{"compound": "(101)-oriented α-cristobalite SiO2 with a single-silanol surface concentration of 4.9 × 10¹⁴ cm⁻²", "system": "Nb atom (bonded to 5 F, and to O of the surface) of intact adsorbed NbF5, surface coverage 0.61 nm⁻²", "method": "r2SCAN on r2SCAN+rVV10 geometries", "remark": "less sure, as electrons probably drifted into a level that the hole pulls down", "Bader charge of Nb (with the core hole, counting its charge) [e]": 3.02, "adsorbate's gain of Bader electrons with the core hole (which overstates the charge transfer)": 0.18}
{"compound": "amorphous In-Ga-Zn-O (In:Ga:Zn = 2:2:1)", "system": "O atom (bonded to 1 In and 2 Ga at 1.86 to 2.07 Å), quenched structure 4, no defects", "method": "r2SCAN with semicore states", "remark": "such values missed their lab check; a learned potential made the glass", "quadrupole coupling C_Q of ¹⁷O [MHz]": 3.75}